Crystal; Symmetry; Theory; Lowest optical-branch frequency at the BZ center (negative for an imaginary mode) [cm^-1]
orthorhombic Pb3PdPt2LaCa2; #38; DFT (PBEsol); 59.83
hexagonal AlCo3U2; #194; r2SCAN meta-GGA; 27.05